DFT results

1. tetragonal Rb3MnCl7 (P4/mbm): r2SCAN+U+rVV10 E_f -1.73 eV/atom
2. hexagonal ThMgHg (P-62m): DFT-r2SCAN bandgap calculated with spin–orbit coupling (SOC) 0.00 eV